Calculated properties

## TS1 for Sn-O cleavage of Sn(OH)3-OSn(OH)3 (SnO2 cluster model) by HF + H3O⁺ in aqueous solution, 3 further explicit waters, etchant at 1 mol/L, its parts already together, a path on which the metal first binds the new group; at this point: Sn-F forms and 2 H transfers
B3LYP-D4/C-PCM results
tin–oxygen separation along the bond to the leaving group: 2.159 angstrom
imag. freq. (abs. value): 52 1/cm
internuclear distance of the nascent Sn–F bond: 3.171 angstrom
bond angle between the attacking and departing groups: 90 °